Computed values

PBEsol gives W$_2$CuPt in P4/mmm a frequency of the lowest Γ-point optical mode (negative values denote imaginary frequencies) of 106.3 cm-1, a phonon-limited basal-plane resistivity at 300 K of 19.14 μΩ cm, a c-axis electron-phonon resistivity at 300 K of 22.96 μΩ cm, an electron-phonon coupling strength λ of 0.694 and an electron mean free path (EMFP) at 300 K of 4.447 nm.
B1WC gives ScNaTe2 in R3m (on the lattice of ScAgTe2) a theoretical minimum direct band gap of 2.393 eV.